Calculated properties

Q: What does DFT-r2SCAN give for monoclinic YCuMgSe3 [P2_1/m, #11]?
A: The √⟨u_a²⟩ of Mg at 298 K is 0.107 angstrom, the rms vibrational amplitude of Mg in the b direction at 298 K is 0.108 angstrom, the rms thermal displacement of Mg atoms parallel to c at 298 K is 0.113 angstrom, the √⟨u_a²⟩ of Se at 298 K is 0.095 angstrom, the rms vibrational amplitude of Se in the b direction at 298 K is 0.089 angstrom and the rms thermal displacement of Se atoms parallel to c at 298 K is 0.094 angstrom.

Q: What does DFT-r2SCAN give for rhombohedral Gd2O3 [R-3c, #167] (for T = 300 K)?
A: The wavenumber below which modes carry 50% of the heat in a polycrystal with 100 nm grains is 74 cm⁻¹ and the wavenumber below which modes carry 90% of the heat in a polycrystal with 100 nm grains is 169 cm⁻¹.

Task: estimate the DFT-r2SCAN result for Pb2O3 [P21/c].
Answer: maximum phonon wavenumber 565 cm⁻¹, ⟨ωph⟩ 249 cm⁻¹, Debye temperature θD from the average phonon frequency 479 K, largest gap in the vibrational density of states (VDOS) 11 cm⁻¹, zero-point vibrational energy 46.4 meV per atom and isochoric specific heat capacity (298 K) 0.232 J/(g K)

Task: estimate the r2SCAN + spin-orbit coupling result for mobile electrons in orthorhombic SrZnHf2N4 [Cmcm, #63] (remark: The undoped crystal's own electrons and holes change the coefficient by 10 μV/K or more up to 10¹⁸ per cm³ at 900 K, and the second set's often at heavier doping and lower temperature too. Those values hang on the gap, and on giving electrons and holes the same relaxation time. r2SCAN usually makes a gap too narrow. HSE06 gives these bands a gap of 1.57 eV).
Answer: thermoelectric power at 900 K and a carrier density of 1e+18 cm⁻³ -549 μV K⁻¹, thermoelectric power at 900 K and a carrier density of 1e+19 cm⁻³ -393 μV K⁻¹, thermoelectric power at 900 K and a carrier density of 1e+20 cm⁻³ -205 μV K⁻¹ and thermoelectric power at 900 K and a carrier density of 1e+21 cm⁻³ -69 μV K⁻¹

Task: estimate the DFT-r2SCAN result for orthorhombic KGa(SeO3)2 [Pnma, #62] (for T = 600 K).
Answer: 50% thermal conductivity accumulation frequency 59 cm⁻¹ and 90% thermal conductivity accumulation frequency 188 cm⁻¹

Task: estimate the PBEsol + spin-orbit coupling result for vulcanite CuTe [Pmmn].
Answer: a-axis resistivity at room temperature 22 uOhm cm, ρ (I ∥ b) at room temperature 22 uOhm cm and c-axis resistivity at room temperature 270 uOhm cm

Task: estimate the HSE06 + spin-orbit coupling result for mobile electrons in rhombohedral CdInSbS [R3m, #160].
Answer: highest power factor normalised by the relaxation time at room temperature with a Seebeck coefficient of magnitude no less than 100 microvolts per K 0.87 ×10¹⁰ W/(m K² s), highest power factor normalised by the relaxation time at 600 K with a Seebeck coefficient of magnitude no less than 100 microvolts per K 3.3 ×10¹⁰ W/(m K² s) and highest power factor normalised by the relaxation time at 900 K with a Seebeck coefficient of magnitude no less than 100 microvolts per K 6.6 ×10¹⁰ W/(m K² s)

Q: What does r2SCAN + spin-orbit coupling give for Pd5ZnSe [P4/mmm] (remark: The undoped crystal's own electrons and holes change the coefficient by 10 μV/K or more up to 10²¹ per cm³ at 300 K, up to 10²¹ at 600 K and up to 10²¹ at 900 K, and the second set's often at heavier doping and lower temperature too. Those values hang on the overlap, and on giving electrons and holes the same relaxation time. r2SCAN can close a real gap. HSE06 gives these bands no gap)?
A: The ni(300 K) is 1.3e+21 cm^-3, the ni(600 K) is 1.4e+21 cm^-3 and the ni(900 K) is 1.6e+21 cm^-3.

Task: estimate the r2SCAN+U result for triclinic CaCrP2O7 [P-1, #2] (for T = 300 K).
Answer: lattice component of thermal conductivity (κl) 2.3 W/m-K, lattice thermal conductivity κ_pure of isotopically pure material 2.4 W/m-K, κL at 100 nm grain size 2.0 W/m-K, thermal diffusivity due to phonons 1.0 mm²/s, constant-volume volumetric heat capacity ρc_v 2.30 MJ/(m³ K) and heat-capacity-weighted anharmonic phonon linewidth as a percentage of frequency 3.3

Task: estimate the r2SCAN + spin-orbit coupling result for tetragonal Ti3Pt4Sb4 [I-42m, #121] (remark: The undoped crystal's own electrons and holes change the coefficient by 10 μV/K or more up to 10¹⁹ per cm³ at 900 K, and the second set's often at heavier doping and lower temperature too. Those values hang on the gap, and on giving electrons and holes the same relaxation time. HSE06 gives these bands a gap of 1.37 eV).
Answer: ni(600 K) 4.6e+16 cm^-3 and ni(900 K) 1.9e+18 cm^-3

Task: estimate the DFT-r2SCAN result for orthorhombic In2GeS4 [Pnma, #62].
Answer: electronic dielectric constant 7.99, lattice contribution to the static dielectric constant 8.65, index of refraction (n) 2.83, double refraction 0.203, optical reflectivity at photon energies below Eg 0.228 and high-frequency polarizability α∞ 26.5 Å³ per formula unit

Task: estimate the r2SCAN+U + spin-orbit coupling result for hole transport in orthorhombic La4NiO8 [Cmmm, #65] (remark: The undoped crystal's own electrons and holes change the coefficient by 10 μV/K or more up to 10¹⁹ per cm³ at 900 K, and the second set's often at heavier doping and lower temperature too. Those values hang on the gap, and on giving electrons and holes the same relaxation time. HSE06 gives these bands a gap of 2.18 eV).
Answer: (S²σ/τ)_max at room temperature 13 ×10¹⁰ W/(m K² s), (S²σ/τ)_max at T = 600 K 17 ×10¹⁰ W/(m K² s) and (S²σ/τ)_max at T = 900 K 20 ×10¹⁰ W/(m K² s)

Task: estimate the DFT-r2SCAN result for orthorhombic Si2(CN2)N2 [Aea2, #41].
Answer: ΔEf -0.77 eV/atom

Task: estimate the DFT-r2SCAN result for Sr2Cu2SeSF2 [P4mm].
Answer: wavenumber of the highest-lying longitudinal polar phonon 391 cm⁻¹

Task: estimate the DFT-r2SCAN result for orthorhombic Ba3MgGe2 [Ibam, #72].
Answer: vibrational free energy at 50 K 18 meV per atom, vibrational free energy at 100 K 10 meV per atom, vibrational free energy at 200 K -20 meV per atom, vibrational free energy at 298 K -62 meV per atom, vibrational free energy at 600 K -234 meV per atom and vibrational free energy at 1000 K -523 meV per atom

Task: estimate the HSE06 + spin-orbit coupling result for hole transport in monoclinic Na2ZnGeO4 [Pc, #7] (remark: The holes are so heavy that they may hop rather than move in bands, which the calculation assumes).
Answer: (S²σ/τ)_max at room temperature 11 ×10¹⁰ W/(m K² s), (S²σ/τ)_max at T = 600 K 12 ×10¹⁰ W/(m K² s) and (S²σ/τ)_max at T = 900 K 12 ×10¹⁰ W/(m K² s)

Task: estimate the r2SCAN+U result for pyrochlore Y2Mn2O7 (for T = 300 K).
Answer: wavenumber below which modes carry 50% of the heat in a polycrystal with 100 nm grains 104 cm⁻¹ and wavenumber below which modes carry 90% of the heat in a polycrystal with 100 nm grains 334 cm⁻¹

Q: What does HSE06 + spin-orbit coupling give for mobile electrons in tetragonal ZrCuSiP [P4/nmm, #129]?
A: The thermoelectric power at 900 K and a carrier density of 1e+18 cm⁻³ is -15 μV K⁻¹, the thermoelectric power at 900 K and a carrier density of 1e+19 cm⁻³ is -15 μV K⁻¹, the thermoelectric power at 900 K and a carrier density of 1e+20 cm⁻³ is -15 μV K⁻¹ and the thermoelectric power at 900 K and a carrier density of 1e+21 cm⁻³ is -15 μV K⁻¹.

Q: What does r2SCAN + spin-orbit coupling give for orthorhombic Ag2HgGeTe2S2 [Fmm2, #42] (remark: The undoped crystal's own electrons and holes change the coefficient by 10 μV/K or more up to 10¹⁹ per cm³ at 300 K, up to 10²⁰ at 600 K and up to 10²⁰ at 900 K, and the second set's often at heavier doping and lower temperature too. Those values, of which some even have their sign reversed, hang on the overlap, and on giving electrons and holes the same relaxation time. r2SCAN can close a real gap. HSE06 gives these bands a gap of 0.43 eV)?
A: The conductivity-to-relaxation-time ratio (undoped, a direction, 300 K) is 0.91 ×10¹⁸ per Ω m s, the conductivity-to-relaxation-time ratio (undoped, a direction, 600 K) is 2.9 ×10¹⁸ per Ω m s, the conductivity-to-relaxation-time ratio (undoped, a direction, 900 K) is 6.7 ×10¹⁸ per Ω m s, the σb/τ (undoped, 300 K) is 0.84 ×10¹⁸ per Ω m s, the σb/τ (undoped, 600 K) is 2.4 ×10¹⁸ per Ω m s and the σb/τ (undoped, 900 K) is 4.9 ×10¹⁸ per Ω m s.

Task: estimate the r2SCAN+rVV10 result for orthorhombic CaSn2O3 [Pnma, #62] (for T = 600 K).
Answer: lattice component of thermal conductivity (κl) 2.9 W/m-K, lattice thermal conductivity κ_pure of isotopically pure material 2.9 W/m-K, κL at 100 nm grain size 2.1 W/m-K, thermal diffusivity due to phonons 1.3 mm²/s, constant-volume volumetric heat capacity ρc_v 2.21 MJ/(m³ K) and heat-capacity-weighted anharmonic phonon linewidth as a percentage of frequency 5.1

Task: estimate the DFT-r2SCAN result for orthorhombic Ba3CrO6 [Cmc2_1, #36].
Answer: distance to the convex hull 18 meV per atom, cohesive energy 5.30 eV/atom and mass density 4.61 g/cm³

Task: estimate the HSE06 + spin-orbit coupling result for hole transport in orthorhombic MgCd2Se3 [Imm2, #44].
Answer: (S²σ/τ)_max at room temperature 7.9 ×10¹⁰ W/(m K² s), (S²σ/τ)_max at T = 600 K 26 ×10¹⁰ W/(m K² s) and (S²σ/τ)_max at T = 900 K 48 ×10¹⁰ W/(m K² s)

Task: estimate the DFT-r2SCAN result for rhombohedral CaMg2Zn9 [R-3m, #166].
Answer: plasma frequency along the a axis 5.1 eV and c-axis plasma frequency 5.3 eV

Q: What does HSE06 + spin-orbit coupling give for holes in CaAlF5 [P21/c] (remark: The holes are so heavy that they may hop rather than move in bands, which the calculation assumes)?
A: The thermoelectric power at room temperature and a carrier density of 1e+18 cm⁻³ is 800 μV K⁻¹, the thermoelectric power at room temperature and a carrier density of 1e+19 cm⁻³ is 601 μV K⁻¹, the thermoelectric power at room temperature and a carrier density of 1e+20 cm⁻³ is 404 μV K⁻¹ and the thermoelectric power at room temperature and a carrier density of 1e+21 cm⁻³ is 211 μV K⁻¹.

Task: estimate the r2SCAN+U and HSE06 result for cubic Cr3B7O13Cl (remark: signs depend on the cell's orientation).
Answer: piezoelectric constant e14 1.02 C/m2

Task: estimate the DFT-r2SCAN result for fergusonite YbNbO4 (for T = 300 K).
Answer: lattice component of thermal conductivity (κl) 5.4 W/m-K, lattice thermal conductivity κ_pure of isotopically pure material 5.4 W/m-K, κL at 100 nm grain size 4.0 W/m-K, thermal diffusivity due to phonons 2.0 mm²/s, constant-volume volumetric heat capacity ρc_v 2.65 MJ/(m³ K) and heat-capacity-weighted anharmonic phonon linewidth as a percentage of frequency 2.3

Task: estimate the DFT-r2SCAN result for CaZnSi3O8 [P-1].
Answer: frequency ω of the strongest infrared-active mode 923 cm⁻¹, absolute infrared intensity of the most intense band 1225 km/mol, total IR intensity 9121 km/mol and wavenumber of the highest-lying longitudinal polar phonon 1216 cm⁻¹

Q: What does DFT-r2SCAN give for monoclinic Y4Ga2O9 [P2_1/c, #14] (for T = 600 K)?
A: The 50% thermal conductivity accumulation frequency is 42 cm⁻¹ and the 90% thermal conductivity accumulation frequency is 142 cm⁻¹.

Q: What does r2SCAN+rVV10 give for rhombohedral CdAlBiTe [R3m, #160] (for T = 300 K)?
A: The grain-interior phonon thermal conductivity parallel to a at 100 nm grain size is 3.4 W/m-K, the lattice thermal conductivity along the b axis within a single 100 nm grain is 3.4 W/m-K and the grain-interior phonon thermal conductivity parallel to c at 100 nm grain size is 2.5 W/m-K.

Task: estimate the r2SCAN + spin-orbit coupling result for hole transport in cubic Mg6SnO8 [Fm-3m, #225].
Answer: (S²σ/τ)_max at room temperature 29 ×10¹⁰ W/(m K² s), (S²σ/τ)_max at T = 600 K 37 ×10¹⁰ W/(m K² s) and (S²σ/τ)_max at T = 900 K 40 ×10¹⁰ W/(m K² s)

Task: estimate the r2SCAN+U result for NiCr3(SO4)6 [R3] (remark: without LO-TO splitting).
Answer: highest optical phonon frequency at Γ 1262 cm⁻¹

Q: What does r2SCAN + spin-orbit coupling give for orthorhombic Sr2SnTe3 [Immm, #71] (remark: The undoped crystal's own electrons and holes change the coefficient by 10 μV/K or more up to 10¹⁸ per cm³ at 900 K, and the second set's often at heavier doping and lower temperature too. Those values hang on the gap, and on giving electrons and holes the same relaxation time. r2SCAN usually makes a gap too narrow. HSE06 gives these bands a gap of 1.56 eV)?
A: The conductivity-to-relaxation-time ratio (undoped, a direction, 900 K) is 0.00093 ×10¹⁸ per Ω m s, the σb/τ (undoped, 900 K) is 0.036 ×10¹⁸ per Ω m s and the intrinsic c-axis conductivity per unit relaxation time (σc/τ) at T = 900 K is 0.00038 ×10¹⁸ per Ω m s.